Computed values

dissociative electron ionisation of isolated W(CO)₂(NH₃) (products: W(CO)(NH₃), CO⁺, 2 e⁻) by ωB97M-V//ωB97X-D3(BJ) (remark: not checked against measurements) => Eth (thermochemical, 0 K) 16.07 eV
HF on fluorinated cubic bixbyite Y₂O₃(111) with F_br at 3.1 nm⁻², coverage 0.52 per nm², reacted: split into F (on Y) and H (on O), 1 F-H bond opened by r2SCAN+rVV10 (remark: not checked against measurements; other products may be lower) => ΔE_ads, reactive, from the gas phase (exothermic < 0) -2.40 eV
In-Ga-Zn oxide (amorphous, 3:1:2 metal atomic ratio), In atom (bonded to 5 O; 2.67 Å from the defect) at interstitial H (charge +1; as a hydroxyl; nearest metals In at 2.6 Å, In at 2.7 Å, In at 2.8 Å, Ga at 2.8 Å and In at 2.9 Å) by r²SCAN (remark: such values missed their lab check, which had only other elements; a learned potential made the glass) => ¹¹⁵In NQCC (C_Q) 162 MHz, EFG asymmetry parameter η 0.49
O* on a-SiO₂, OH density 4.1 nm⁻², 0.69 adsorbates per nm² by RPA+rSE@PBEsol//r2SCAN+rVV10 (remark: not checked against measurements; distant slab atoms move, so it may depend on the cell's size; one small patch, and a learned potential made the glass; the surface is metastable, as it has a lower form; a bond of the surface opens) => energy of adsorption, negative when adsorption is favorable -1.77 eV